{"compound": "Si-I", "system": "substitutional gallium paired with substitutional indium, charge -1, spin 1/2, about C3v symmetry, nucleus: Si with 4 Si at 2.35 to 2.36 Å, 5.78 Å from the atom with the most spin, mean of 3 alike", "method": "HSE06", "remark": "the isotropic part lacks core polarization", "isotropic ²⁹Si hyperfine coupling a [MHz]": -11.6, "axial ²⁹Si hyperfine coupling b (A∥ = a + 2b) [MHz]": -1.85}
{"compound": "3C-SiC", "space_group": "F-43m, #216", "system": "missing silicon atom, 3C polytype, charge +1, spin 1/2, about C2v symmetry, nucleus: Si with 4 C at 1.86 to 1.90 Å, 3.72 Å from the atom with the most spin, mean of 4 alike", "method": "DD-PBE0 on HSE06 geometries", "remark": "a lower, rearranged state exists; the state is in doubt; may be spin-contaminated; the isotropic part lacks core polarization", "isotropic ²⁹Si hyperfine coupling a [MHz]": -10.7, "axial ²⁹Si hyperfine coupling b (A∥ = a + 2b) [MHz]": -0.51}
{"compound": "quartz (SiO2)", "space_group": "P3_221, #154", "system": "hydrogen interstitial paired with the hydrogen interstitial, charge -1, spin 1/2, about C2 symmetry, nucleus: Si with 4 O at 1.58 to 1.63 Å, 2.71 Å from the atom with the most spin, mean of 2 alike", "method": "HSE06", "remark": "this charge is never the stable one; the isotropic part lacks core polarization", "isotropic ²⁹Si hyperfine coupling a [MHz]": -2.05, "axial ²⁹Si hyperfine coupling b (A∥ = a + 2b) [MHz]": -0.42}
{"compound": "beta-Si3N4", "space_group": "P6_3/m, #176", "system": "platinum dopant on a silicon site, charge -1, spin 1/2, about C1 symmetry, nucleus: Si with 4 N at 1.66 to 1.75 Å, 3.18 Å from the atom with the most spin, mean of 2 alike", "method": "HSE06", "remark": "the isotropic part lacks core polarization", "isotropic ²⁹Si hyperfine coupling a [MHz]": 9.91, "axial ²⁹Si hyperfine coupling b (A∥ = a + 2b) [MHz]": -1.13}